* Sc3Ge2Te (Pmmn): r²SCAN+rVV10 shear modulus G 49 GPa, modulus of elasticity 121 GPa
* indium oxyhydroxide(1 2 0) slab (Pmn2_1): r²SCAN surface formation energy 1.04 J m-2
* lithium barium tantalum oxide (Li2BaTa2O7) (I4/mmm): r²SCAN compression modulus 119 GPa
* magnesium gallium tin nitride (MgGa2SnN4) (P-42_1c): r²SCAN compression modulus 158 GPa
* lead platinum tin oxide (PbPtSnO6) (P4_2nm): r²SCAN+rVV10 V/N 12.2 Å³/atom
* gallium aluminum selenide (GaAl2Se3) (P-31m): r²SCAN+rVV10 shear modulus G 18 GPa, modulus of elasticity 44 GPa
* Sc2GeO5(0 2 3) slab (C2/c): r²SCAN surface formation energy 1.17 J m-2
* PdAsO4 (P2/m): r²SCAN largest atom-resolved magnetic moment 0.49 μ_B, magnetisation μ0M 0.00 T, energetic preference for ferromagnetism over the lowest-lying alternative ordering -62 meV per magnetic atom
* ZnNi12O6(OH)10F4 (C2/m): r²SCAN+U magnetisation μ0M 0.00 T
* rhodium monoarsenide (Pnma): r²SCAN+rVV10 ΔEf -0.54 eV/atom
* yttrium ruthenium silicide (Y2Ru3Si3) (Pmmn): r²SCAN net spin moment 0.00 μ_B/atom
* ruthenium niobium oxide (Ru7Nb3O20) (Pmmn): r²SCAN shear modulus G 95 GPa, modulus of elasticity 251 GPa